PBE predicts that Sr2RuSnO6 (space group I4/m) (+1.6% uniaxial strain along [001]) has a N(E) within ~0.2 eV of E_F of 0.486 states/eV per atom, a spin polarisation of the electronic states near the Fermi level of -99.52 %, a maximum spin magnetic moment on a single atom of 1.410 μB, a ΔE vs. the undeformed cell of 2.357 meV atom⁻¹ and a σ_uniaxial (tensile > 0) of 3.013 GPa.
PBEsol predicts that SbGaS3 (space group R3c) (at 0.5 GPa) has a volume of 21.4 A^3/atom.